Compound	Symmetry	Case	Method	Remark	Result
Sn₅S₄Se	No. 166	-	DFT-PBEsol	-	Hill shear modulus 31.02 GPa; Hill-averaged Young's modulus 79.35 GPa; C11 100.0 GPa; C12 33.76 GPa; C13 46.99 GPa; C33 82.89 GPa
SiGeO₄	No. 1	+1% biaxial strain in the (100) plane	DFT-PBEsol	without LO-TO splitting	highest optical phonon frequency at Γ 1086 cm^-1
HgCd₃S₂Se₂	No. 25	-	DFT-PBEsol	-	computed direct gap E_g,dir 0.258 eV
AuCuGa₄	No. 123	-	DFT-r2SCAN	-	ab-plane electron-phonon resistivity at 300 K 9.861 uOhm cm; ρ_c (phonon-limited, 300 K) 13.05 uOhm cm; λ 0.530; electron mean free path at 300 K 10.89 nm
Ni₅Sn	No. 155	-	mBEEF	doubtful: it includes the strain energy of another functional's geometry	ΔE_f 0.0 eV per atom
CaPdGaGe	R3m	-	DFT-r2SCAN	-	average volume per atom 21 Å³/atom
CuLi	No. 221	on the lattice of PdLi	DFT-r2SCAN	-	average nearest-neighbor distance ⟨d_NN⟩ 2.563 angstrom; ⟨d_NN⟩ (Cu site, 8-fold coordination) 2.563 angstrom
AlIn3Te8	Cm	-	DFT (LDA)	doubtful: it includes the strain energy of another functional's geometry	ΔE_f -0.2 eV per atom